elementary step Ru(C2H5)(CO)2* + * → Ru(CO)2* + C2H5* on Ru(10-15) by harmonic transition-state theory on rev-vdW-DF2 (remark: this method missed its lab check on barriers) → log10 of the forward rate constant in s⁻¹ (200 °C) 11.1, log10 of the forward rate constant in s⁻¹ (300 °C) 11.6, log10 of the forward rate constant in s⁻¹ (400 °C) 12.0, log10 of the backward rate constant in s⁻¹ (300 °C, per site at unit coverages) 10.0
the reaction Ta(HBr)(NH)Br* → Ta(NH)Br* + HBr* on N-terminated ε-TaN(10-11) by harmonic transition-state theory on r2SCAN+rVV10//rev-vdW-DF2 (remark: the same calculation in rev-vdW-DF2 missed its lab check on barriers; the saddle is mainly another motion than the bond's breaking; further bonds break past the saddle) → log10 of the forward rate constant in s⁻¹ (200 °C) 7.0, log10 of the forward rate constant in s⁻¹ (300 °C) 7.9, log10 of the forward rate constant in s⁻¹ (400 °C) 8.6, log10 of the backward rate constant in s⁻¹ (300 °C, per site at unit coverages) 4.3
elementary step CCHCO* + * → CHC* + CO* on Rh(211) by harmonic transition-state theory on RPBE//rev-vdW-DF2 → log10 of the forward rate constant in s⁻¹ (200 °C) 9.7, log10 of the forward rate constant in s⁻¹ (300 °C) 10.4, log10 of the forward rate constant in s⁻¹ (400 °C) 10.8, log10 of the backward rate constant in s⁻¹ (300 °C, per site at unit coverages) -0.2
N2H4* → NH2NH* + H* on Ir(111) precovered with 13.6 F/nm², lateral cell area: 1.03 nm² by harmonic transition-state theory on RPBE//rev-vdW-DF2 → log10 of the forward rate constant in s⁻¹ (200 °C) -9.9, log10 of the forward rate constant in s⁻¹ (300 °C) -5.8, log10 of the forward rate constant in s⁻¹ (400 °C) -2.9, log10 of the backward rate constant in s⁻¹ (300 °C, per site at unit coverages) 1.7
elementary step Al(C2H5)2* + CuI* → Al(C2H5)2I* + Cu* on Al-terminated θ-CuAl2(001) by harmonic transition-state theory on r2SCAN+rVV10//rev-vdW-DF2 (remark: the same calculation in rev-vdW-DF2 missed its lab check on barriers) → log10 of the forward rate constant in s⁻¹ (200 °C, per site at unit coverages) 4.1, log10 of the forward rate constant in s⁻¹ (300 °C, per site at unit coverages) 5.4, log10 of the forward rate constant in s⁻¹ (400 °C, per site at unit coverages) 6.3
reaction Mo(N(CH3)2)4* → Mo(N(CH3)2)3* + N(CH3)2* on Mo(110) precovered with 4.6 NH per nm², lateral cell area: 1.75 nm² by harmonic transition-state theory on r2SCAN+rVV10//rev-vdW-DF2 (remark: the same calculation in rev-vdW-DF2 missed its lab check on clean surfaces' barriers; may be too fast, as any rise to the separated fragments isn't counted) → log10 of the forward rate constant in s⁻¹ (200 °C) 12.1, log10 of the forward rate constant in s⁻¹ (300 °C) 12.1, log10 of the forward rate constant in s⁻¹ (400 °C) 12.1, log10 of the reaction probability per collision from the gas (300 °C, if the layer doesn't block it) 0.0
reaction CpH* → (Cp)* + H* on Si-terminated tetragonal MoSi2(112) by harmonic transition-state theory on r2SCAN+rVV10//rev-vdW-DF2 (remark: the same calculation in rev-vdW-DF2 missed its lab check on barriers) → log10 of the forward rate constant in s⁻¹ (200 °C) 1.7, log10 of the forward rate constant in s⁻¹ (300 °C) 3.8, log10 of the forward rate constant in s⁻¹ (400 °C) 5.3, log10 of the reaction probability per collision from the gas (300 °C) 0.0
MoO2(NH2)Br* → MoO2(NH)Br* + H* on the Mo/N-terminated β-Mo2N(001) surface by harmonic transition-state theory on RPBE//rev-vdW-DF2 → log10 of the forward rate constant in s⁻¹ (200 °C) -1.7, log10 of the forward rate constant in s⁻¹ (300 °C) 1.0, log10 of the forward rate constant in s⁻¹ (400 °C) 2.8